Simulation summary

We ran a mean-field microkinetic model on optB88-vdW//rev-vdW-DF2 (worse than guessing on published processes) on the CpRh(C2H4)2/purge/CH3OH/purge sequence for thermal Rh ALD on Rh(111) (doses: 10 Pa for 2 s then 100 Pa for 10 s, with 5 s purges) (remark: this model missed its lab check; the model has no sink for the precursor's carbon, so any that stays limits growth; no growth of Rh, with solid C favoured; that may be false, as this functional puts deposition too far uphill) and found that its net per-cycle Rh growth at 100 °C is 0.00 atoms/nm², its net per-cycle Rh growth at 200 °C is 0.00 atoms/nm², its net per-cycle Rh growth at 300 °C is 0.00 atoms/nm² and its net per-cycle Rh growth at 400 °C is 0.00 atoms/nm².